Calculated properties

formula  symmetry  method  remark  RPBE activation energy for CO* dissociation [eV]  RPBE transition-state energy for CO dissociation [eV]  final-state energy E$_{FS}$ for CO dissociation (adjacent fragments, RPBE) [eV]
Hf$_4$BN$_2$(0001) surface  No. 166  RPBE  on (0001), next to Hf  1.00  -1.81  -5.33
β-Mn-type Mo$_3$Co$_2$N(110) surface  -  RPBE  on the Co side of (110), next to Co and Mo  0.64  -1.32  -2.65